Computed values

crystal; theory; Si-I bond length in the transition state (breaking bond) [Å]; magnitude of the imaginary frequency at the transition state in the rigid-slab approximation [cm⁻¹]; q_ads(TS), net Bader charge [e]; zero-point vibrational energy correction to the forward reaction barrier [eV]
the reaction SiI2N(CH3)2* → SiIN(CH3)2* + I* on Si-terminated hexagonal MoSi2(10-11); rev-vdW-DF2; 3.07; 48; -0.52; -0.01